DFT results

| Crystal | Space group | Case | Functional | Result | experiment |
|---|---|---|---|---|---|
| MnZnGe | P4/nmm | - | DFT (r2SCAN) | atomic volume 15.8 A^3/atom | - |
| tetragonal Mn2Ga3 | P4/m | - | r²SCAN, harmonic | r2SCAN frequency of the lowest optical mode at Γ (negative values denote imaginary frequencies) 115 1/cm; highest optical phonon frequency at the Gamma point calculated with r2SCAN without LO/TO splitting 238 1/cm; lowest r2SCAN phonon frequency at zone-boundary points q = G/2 (negative if imaginary) 68 1/cm; most negative vibrational frequency with the r2SCAN meta-GGA (0 if all frequencies are real) 0 1/cm; maximum phonon energy ħω_max (r²SCAN) 246 1/cm; centre of gravity of the r²SCAN vibrational density of states 159 1/cm | - |
| monoclinic MnSc2Se2S2 | Cm | - | DFT (r2SCAN) | atomic volume 21.6 A^3/atom | - |
| rhombohedral Ba6Re2ON6 | R-3 | - | DFT (r2SCAN) | bulk modulus 57 GPa | - |
| OsAl2 | I4/mmm | - | HSEsol | computed VBM–CBM gap 0.96 eV | - |
| tetragonal Sr2RuNbO6 | I4/m | u: 3.0, j: 0.1, double counting: following, bands: pbesol, kelvin: 600 | PBEsol+DMFT at 600 K with U = 3 eV and J = 0.1 eV | magnetic-ion contribution to the states at the poorer edge of the DMFT gap (0 if there is no gap or a wide band sets it) 0.00 % | - |
| tetragonal Fe8Pt | I4/mmm | (105) slab | DFT (r2SCAN) | work function 4.34 eV | - |
| zircon-type yttrium orthovanadate | - | - | hybrid DFT (HSE06) | computed minimum direct band gap 4.49 eV; computed band gap with SOC 4.49 eV | band gap 3.5 eV (host of activated phosphor), band gap 3.7 eV (phosphor host, Eu activated) |
| La2RuC4 | Ibam | - | DFT (r2SCAN) | modulus of rigidity (G) 46 GPa; Young's modulus E 124 GPa | - |
| Hf4C3N | R-3m | - | DFT (r2SCAN) | atomic volume 12.3 A^3/atom | - |
| HfTa3N6 | P21/m | double counting: following, bands: pbesol, kelvin: 600 | PBEsol+DMFT at 600 K, paramagnetic | band gap of the paramagnetic state from DMFT 0.0 eV; correlation-induced mass enhancement calculated with DMFT 1.03; linear specific-heat coefficient γ (DMFT, per f.u.) 3.2 mJ/(mol K²); long-time local moment from DMFT 0.04 μB; DMFT local moment μ_loc (instantaneous) 1.465 μB | - |
| monoclinic Hg2ZnTe3 | Cc | - | r²SCAN+rVV10 | modulus of rigidity (G) 17 GPa; Young's modulus E 44 GPa | - |